{"formula": "Zr-Pt-Ga compound ZrPtGa2", "sg": "Pnma, No. 62", "case": "(001) face, 9.8 Å film", "xc": "vdW-DF3-opt2", "remark": "doubtful: it includes the strain energy of another functional's geometry", "surface energy γ [J m-2]": 1.99}
{"formula": "Co-Ni-Cu compound Co2NiCu2", "sg": "I4mm, No. 107", "case": "(110) face, 3.5 Å film", "xc": "DFT (r2SCAN)", "work function Φ [eV]": 4.73}
{"formula": "Y-Ir-Ga compound Y2Ir3Ga", "sg": "P63/mmc, No. 194", "case": "(10-10) face, 14.2 Å film", "xc": "DFT (r2SCAN)", "work function Φ [eV]": 3.48}
{"formula": "ordered Hf0.5Ti0.5S2", "case": "Nb_Hf defect in a sheet, 1 in 6", "xc": "mBEEF", "computed widest gap in the density of states around E_F [eV]": 0.773, "computed HOMO-LUMO gap [eV]": 0.000}
{"formula": "ScHf3N4", "sg": "Pm-3m", "case": "neutral Hf vacancy, 32-atom cell, from the pure elements", "xc": "PET-OMat-S (machine-learned potential)", "defect formation energy [eV]": 2.72}
{"formula": "Ba-Pt compound Ba2Pt3", "sg": "C2/c, No. 15", "case": "neutral V_Pt defect (site 2 of 2), 30-atom cell, Ba-rich", "xc": "r2SCAN+SOC", "remark": "doubtful: it includes the strain energy of another functional's geometry", "defect formation energy [eV]": 0.42}
{"formula": "lanthanum oxide (LaO2)", "sg": "Immm, No. 71", "xc": "hybrid DFT (HSE06)", "computed widest gap in the density of states around E_F [eV]": 4.498, "computed HOMO-LUMO gap [eV]": 4.498}
{"formula": "Ti-Ru-Rh-Zn compound TiRuRhZn", "sg": "P4mm, No. 99", "case": "(110) face, 6.5 Å film", "xc": "DFT (LDA)", "work function Φ [eV]": 4.70}
{"formula": "Nb-Ir-Au compound Nb6IrAu", "sg": "Pm-3, No. 200", "xc": "DFT (r2SCAN)", "isotropic Poisson ratio (VRH)": 0.313, "v_L (polycrystal) [km/s]": 5.447, "aggregate shear-wave velocity V_S [km/s]": 2.840, "θ_D^el [K]": 365.2}
{"formula": "barium copper chromium sulfide (BaCuCrS3)", "sg": "P21/m, No. 11", "xc": "DFT (r2SCAN)", "mean separation ⟨d⟩ between sulfur and its 3 closest neighbors [angstrom]": 2.417}
{"formula": "In-Ni-Sn compound InNiSn", "sg": "F-43m, No. 216", "case": "neutral In_Ni defect, 24-atom cell, from the pure elements", "xc": "DFT (LDA)", "defect formation energy [eV]": 2.07}
{"formula": "AlSn4", "sg": "Ccce", "case": "(001) surface, 6.6 Å film", "xc": "hybrid DFT (HSE06)", "remark": "doubtful: it includes the strain energy of another functional's geometry", "surface energy γ [J m-2]": 0.46}